First-principles data

Al (R-3m), (11-20) surface plane, 11.4 Å slab | HSE06 hybrid DFT (remark: doubtful: it includes the strain energy of another functional's geometry) | surface energy 1.0 J/m2 [experimental value: Al (Fm-3m): mean surface energy = 1.08 J/m² (at the melting point)]
KHS (Cmcm) | HSE06 hybrid DFT | computed widest gap near the Fermi level 4.280 eV | computed gap between filled and empty levels 4.280 eV
CoNi intermetallic (Pnma), (100) surface plane, 8.5 Å slab | r2SCAN+rVV10 | magnetic moment 1.3 μB/atom
Ba2Au4In3Sb (P-4m2), neutral Ba vacancy, 30-atom cell, from the pure elements | r2SCAN+SOC (remark: doubtful: it includes the strain energy of another functional's geometry) | formation energy 3.4 eV